First-principles data

Within DFT-PBEsol, neutral Vac$_\text{Si}$ (next to 1 Ge and 3 Si) in GeSi$_3$ (space group Pmm2) (periodic cell with 32 atoms) is found to have a computed gap between filled and empty levels of 0.000 eV. A neutral Ge vacancy (next to 1 C) in Ge4Si3C3 (space group Cm) (30-atom cell) was studied in DFT-HSE06 (remark: doubtful: the moment doesn't fit the electron count, so bands are partly filled on this k-mesh), where its computed gap between filled and empty levels equals 0.000 eV, its net spin moment of the cell equals 1 μB and its largest spin moment on one atom equals 0.322 μB.